compound & functional & remark & theoretical bandgap without tail states [eV] \\
\hline
a-Ge–Te–Se (26 at.% Ge, 59.9 at.% Te and 14.1 at.% Se) & HSE06 & a learned potential made the glass & 1.36 \\